Simulation summary

At the HSE06 level, V_{N} in Si42.86N57.14 glass (at.%) (average over sites) (remark: this method failed its lab check in oxides; a learned potential made the glass; only 3 of 12 sites gave a value) shows an effective Hubbard U in charge state +1 of 1.99 eV. According to r2SCAN, SmFeB4 in Pbam has a Curie temperature excluding 4f moments of 238 K, a spin-wave stiffness coefficient of 382 meV Å² and an exchange stiffness of 4.0 pJ/m. At the r²SCAN + spin-orbit coupling level, Sc5MnIr6 in Immm shows an orbital magnetic moment of manganese with spins along c of 0.037 μ_B and an orbital moment μL of Mn for spins parallel to the a axis of 0.035 μ_B. According to r²SCAN+rVV10, Sb(0001) on MgF2(101) (rutile structure) has a separation between the metal and substrate slabs of 2.84 angstrom. According to r²SCAN + spin-orbit coupling, VPdPt2 in P4/mmm has an orbital magnetic moment of palladium with spins along c of -0.007 μ_B, an orbital moment μL of V with magnetisation parallel to [110] of 0.003 μ_B, an orbital moment μL of Pd with magnetisation parallel to [110] of 0.002 μ_B and an orbital moment μL of Pt with magnetisation parallel to [110] of 0.065 μ_B. At the r2SCAN level, neutral V_{La} in La2HfIn9 in P4/mmm (La-rich chemical potentials) (remark: ends as Hf on La's site, 4.5 Å from a vacancy of Hf) shows an energy of formation of 2.52 eV. At the r²SCAN + spin-orbit coupling level, GaMoF6 in R-3 shows an orbital magnetic moment of molybdenum with spins along c of -0.074 μ_B and an orbital moment μL of Mo for spins parallel to the a axis of -0.076 μ_B. At the r2SCAN level, Ba7Pd4Pt in Cm shows an electric field gradient Vzz at Pt of 6.29 ×10²¹ V/m² and an electric field gradient asymmetry η at the platinum nucleus of 0.42. According to r²SCAN with HSE06 band edges, Cl_{O} in Lu6Ge4O17 in P2/c (4g site at (0.49, 0.42, 0.61)) has a (1-/1+) thermodynamic transition level below the conduction band edge of 1.11 eV. At the r2SCAN level, Y8PtAg2 in C2/m shows a ρλ product along the least favorable axis of 69.3 ×10⁻¹⁶ Ω m². At the HSE06 + spin-orbit coupling level, the AlGaN (12.5% Al)/InAlN (18.75% In) interface, coherently strained to (0001)-oriented GaN (remark: this method failed a lab check: barrier for holes) shows a VBO (Al0.125Ga0.875N − In0.1875Al0.8125N) of 0.288 eV. According to r²SCAN+rVV10, ScP2S6 in R3 has a one-dimensional rms displacement of Sc atoms at 0 K of 0.052 angstrom, a one-dimensional rms displacement of P atoms at 0 K of 0.051 angstrom and a one-dimensional rms displacement of S atoms at 0 K of 0.059 angstrom. At the HSE06 level, C_{N} in Si40N40O20 glass (remark: this method missed its lab check in oxides; a learned potential made the glass) shows a std. dev. over sites, vertical level vs. VBM, +2 → +1 of 1.55 eV, a std. dev. over sites, vertical level vs. VBM, 0 → -1 of 0.66 eV and a std. dev. over sites, vertical level vs. VBM, -1 → 0 of 0.65 eV. According to r²SCAN+rVV10, Im-3m Ta(100) on I41md NbP(001) (remark: the work of separation and contact potential missed their lab checks) has a work of separation of 4.97 J m⁻² and a Φ(Ta) − Φ(NbP) of -0.69 eV. At the r²SCAN+rVV10 level, Cs2TaI2Br4 in I4/mmm shows a Bader volume averaged over Cs sites of 37.9 Å^3, a Bader volume averaged over Ta sites of 14.1 Å^3, a Bader volume averaged over I sites of 46.0 Å^3 and a Bader volume averaged over Br sites of 37.7 Å^3. At the r²SCAN + spin-orbit coupling level, Mn3InC in Pm-3m shows an orbital magnetic moment of manganese with spins along c of 0.009 μ_B, an orbital magnetic moment of carbon with spins along c of -0.003 μ_B, an orbital moment μL of Mn for spins parallel to the a axis of 0.009 μ_B and an orbital moment μL of C for spins parallel to the a axis of 0.000 μ_B. At the r²SCAN+rVV10 level, Rb6AuH3Cl2 in C2/m shows an electric field gradient Vzz at Au of 2.93 ×10²¹ V/m², an electric field gradient asymmetry η at the gold nucleus of 0.67, an Au quadrupolar coupling magnitude of 38.8 MHz and a highest nuclear quadrupole resonance frequency of gold of 20.8 MHz. At the r²SCAN+U level, BaNi(SO4)2 in C2/m (T/K = 300) shows a phonon frequency below which 50% of the heat is carried of 66 cm^-1 and a phonon frequency below which 90% of the heat is carried of 223 cm^-1. At the r²SCAN+rVV10 with HSE06 band edges level, 1L-Bi2Se3 contacted by TiN (110) (remark: the sheet didn't stay whole; this method failed a lab check: a barrier's change between two contacts, against spectra) shows a Schottky barrier height for electrons of -0.612 eV. According to r2SCAN, a random alloy of Zn0.933Ru0.067Se in F-43m has a ΔE_mix of 43.0 meV atom⁻¹, a regular solution parameter Ω of 1.382 eV per shared site, a total spin moment per atom of 0.07 μB/atom and an excess volume relative to Vegard's law of 0.7 %. At the r2SCAN level, the 197Au Mössbauer spectrum of ThAu2Ge2 in I4/mmm shows a quadrupole splitting (QS) at the Au site of -1.37 mm/s, an electric field gradient Vzz at Au of -12.9 ×10²¹ V/m² and an electric field gradient asymmetry η at the gold nucleus of 0.00. According to r2SCAN, Li2PtO3 in C2/m has an electron polaron effective mass of 2.6 mₑ. At the r²SCAN + spin-orbit coupling level, Pd14PtZn in P4/mmm shows a magnetic anisotropy energy density of 1.55 MJ/m³, an E_MAE of 0.15 meV per magnetic atom, a magnetocrystalline anisotropy field μ₀H_A of 16 T, a hardness parameter κ of 5.61 and an upper limit of the energy product of 12 kJ/m³. According to r²SCAN+rVV10 and r²SCAN, MoO2F2 in Cmcm has an electron polaron effective mass of 1.8 mₑ. According to r2SCAN, IrAg2Zn5 in I4/mmm has an electric field gradient Vzz at Ir of -5.13 ×10²¹ V/m², an electric field gradient asymmetry η at the iridium nucleus of 0.00, an Ir quadrupolar coupling magnitude of 101 MHz and a highest nuclear quadrupole resonance frequency of iridium of 50.6 MHz. At the r²SCAN+rVV10 level, Ag2ZnSnTe3S in Cm shows a one-dimensional rms displacement of Ag atoms at 298 K of 0.191 angstrom, a one-dimensional rms displacement of Zn atoms at 298 K of 0.142 angstrom, a one-dimensional rms displacement of Sn atoms at 298 K of 0.120 angstrom, a one-dimensional rms displacement of Te atoms at 298 K of 0.137 angstrom and a one-dimensional rms displacement of S atoms at 298 K of 0.130 angstrom. At the r2SCAN level, CeAlH6 in R-3 shows a formation energy of -0.40 eV/atom. According to HSE06 + spin-orbit coupling, holes in Ag2CuSbS4 in I-42m has a Seebeck coefficient α for a doping density of 1e+18/cm³ at 900 K of 68 μV/K, a Seebeck coefficient α for a doping density of 1e+19/cm³ at 900 K of 488 μV/K, a Seebeck coefficient α for a doping density of 1e+20/cm³ at 900 K of 318 μV/K and a Seebeck coefficient α for a doping density of 1e+21/cm³ at 900 K of 152 μV/K. According to r²SCAN + spin-orbit coupling, hole-type charge carriers in two-layer pseudowollastonite (CaSiO3) in C2/c has a peak τ-scaled power factor σS²/τ at 300 K of 11 ×10¹⁰ W/(m K² s), a peak τ-scaled power factor σS²/τ at 600 K of 16 ×10¹⁰ W/(m K² s) and a peak τ-scaled power factor σS²/τ at 900 K of 17 ×10¹⁰ W/(m K² s). According to HSE06 + spin-orbit coupling, hole-type charge carriers in Ruddlesden-Popper Ba2SnO4 in I4/mmm has a Seebeck coefficient α for a doping density of 1e+18/cm³ at 600 K of 804 μV/K, a Seebeck coefficient α for a doping density of 1e+19/cm³ at 600 K of 606 μV/K, a Seebeck coefficient α for a doping density of 1e+20/cm³ at 600 K of 408 μV/K and a Seebeck coefficient α for a doping density of 1e+21/cm³ at 600 K of 216 μV/K. At the r²SCAN+rVV10 with HSE06 band edges level, O_{i} in Ba4Bi2O in I4mm (remark: further charges may be stable) shows a (2-/0) thermodynamic transition level above the valence band edge of 0.15 eV. According to r2SCAN, La2Pd4PtGe3 in P-4m2 has an electric field gradient Vzz at Pt of 5.75 ×10²¹ V/m² and an electric field gradient asymmetry η at the platinum nucleus of 0.00.